Calculated properties

Within revTPSS, LaRhSn3 [I4mm] is found to have a density of electronic states g(E) within roughly 0.2 eV on either side of the Fermi level of 0.364 states/eV per atom.

HfZrCo2Zn [Imm2, no. 44] (uniaxial strain ε = +1.5% along [010]) was studied in MACE-MPA-0 (machine-learned potential), where its mean atomic volume equals 16 Å3/atom.